First-principles data

According to DFT-r2SCAN, KNiF2 (P4/mmm, tetragonal) has a net magnetization of 0.00 Bohr magnetons per atom. At the r2SCAN+rVV10 level, NaRh2As2 (Pnma, orthorhombic) shows a net magnetization of 0.00 Bohr magnetons per atom. According to HSE06+D3, LaBi2O4Cl (P4/mmm, tetragonal) has a net magnetization of 0.00 Bohr magnetons per atom. At the DFT-PBE level, NaLi3GeO4 (P21/m, monoclinic) shows a net magnetization of 0.00 Bohr magnetons per atom. At the DFT-r2SCAN level, Au2TiAl (Fm-3m, cubic) shows a net magnetization of 0.00 Bohr magnetons per atom. At the DFT-r2SCAN level, Pt2RhSe6 (P-31m, trigonal) shows a net magnetization of 0.00 Bohr magnetons per atom. According to DFT-r2SCAN, La5Mn4Si4H6 (I4/mmm) has a net magnetization of 0.00 Bohr magnetons per atom. According to r2SCAN+U, TlFePdF6 (Pmmm) has a net magnetization of 0.00 Bohr magnetons per atom. According to r2SCAN+U, AgFe3O6 (R3) has a net magnetization of 0.30 Bohr magnetons per atom. At the r2SCAN+rVV10 level, Ba2SrI6 (P-6, hexagonal) shows a net magnetization of 0.00 Bohr magnetons per atom. According to DFT-r2SCAN, Ta5B3C (P63/mcm, hexagonal) has a net magnetization of 0.00 Bohr magnetons per atom. According to DFT-PBE, RbAuO (I4/mmm, tetragonal) has a net magnetization of 0.00 Bohr magnetons per atom. According to DFT-r2SCAN, NaSbSe2 (Fdd2, orthorhombic) has a net magnetization of 0.00 Bohr magnetons per atom. According to DFT-r2SCAN, ErRh2Cd (Fm-3m, cubic) (remark: 4f moments left out) has a net magnetization of 0.00 Bohr magnetons per atom. According to DFT-r2SCAN, Sr2Cu3Fe3O8 (P-3, trigonal) (remark: the magnetic order is undecided) has a net magnetization of 0.31 Bohr magnetons per atom. According to r2SCAN+rVV10, La3Ag3Sb4 (I-43d, cubic) has a net magnetization of 0.00 Bohr magnetons per atom. At the r2SCAN+rVV10 level, K3AgCu2O6 (P-1, triclinic) shows a net magnetization of 0.00 Bohr magnetons per atom. According to DFT-r2SCAN, TiMnH4 (R-3m, rhombohedral) has a net magnetization of 0.00 Bohr magnetons per atom. According to DFT-r2SCAN, La2B3C5 (Amm2, orthorhombic) has a net magnetization of 0.00 Bohr magnetons per atom. According to DFT-PBE, Eu2SiS4 (europium(II) thiosilicate) (P21, monoclinic) has a net magnetization of 2.00 Bohr magnetons per atom. At the DFT-r2SCAN level, Hg6Si3Se11 (P1, triclinic) shows a net magnetization of 0.00 Bohr magnetons per atom. According to r2SCAN+U, Ag3NiCl8 (R-3, rhombohedral) has a net magnetization of 0.00 Bohr magnetons per atom. At the DFT-r2SCAN level, Na4ZnO3 (P-1) shows a net magnetization of 0.00 Bohr magnetons per atom. At the optB86b-vdW level, PbSnBr4 (Pmn21, orthorhombic) shows a net magnetization of 0.00 Bohr magnetons per atom. At the DFT-PBE level, AlCrS3 (C2) shows a net magnetization of 0.00 Bohr magnetons per atom. According to r2SCAN+rVV10, BaHfSe3 (P63/mmc, hexagonal) has a net magnetization of 0.00 Bohr magnetons per atom. At the r2SCAN+rVV10 level, Tl2PbZrS4 (C2/c, monoclinic) shows a net magnetization of 0.00 Bohr magnetons per atom. According to DFT-r2SCAN, Cr2OsN4 (Fd-3m, cubic) has a net magnetization of 0.00 Bohr magnetons per atom. According to DFT-r2SCAN, RbAs2F7 (C2/m, monoclinic) has a net magnetization of 0.00 Bohr magnetons per atom. According to DFT-PBE, Tl2O (thallous oxide) (Fm-3m, cubic) has a net magnetization of 0.00 Bohr magnetons per atom. According to r2SCAN+rVV10, K3Ni2Br4Cl3 (Immm, orthorhombic) has a net magnetization of 0.00 Bohr magnetons per atom. At the DFT-PBE level, KNaFe2O4 (P21) shows a net magnetization of 0.00 Bohr magnetons per atom.